Simulation summary

Formula	System	Functional	Mean length of its O-Hf bonds to the surface before the kick [Å]	net atomic charge from Bader analysis of the O atom about to be kicked [e]	pre-recoil average Bader net charge of the hafnium atoms bonded to it [e]
monoclinic HfO$_{2}$(001) fluorinated with 7.6 bridging F/nm²	recoil ejection of O from the surface, O bound to the surface by 2 O-Hf bonds and 0.21 Å lower than the top atom of the slab, kicked 50° off the outward normal along a random unobstructed azimuth, 1.06 nm² lateral cell, 0 K	r2SCAN	1.94	-1.17	2.65